compound, case, functional, remark, "removal energy (at the easiest site found, with any ligands taken from the surface) [eV]"
"O-covered ZrN(100) at a coverage of 28.6 O atoms/nm², starting from the clean surface", "removal of one surface atom as Zr(g), in-plane supercell area: 0.84 nm2", RPBE//r2SCAN+rVV10, "not checked against measurements; a rebuilt layer, which a real surface needn't reach; an upper bound; its electronic state is in doubt; the slab may be too thin", 11.98
"amorphous Ta2O5 with OH (rearranged, 0.8 HCl adsorbed per nm²)", "removal of one surface atom as H2O(g), in-plane supercell area: 1.27 nm2", r2SCAN+rVV10, not checked against measurements; an upper bound; one patch of a glass that a learned potential made; the starting surface has a lower form, 1.41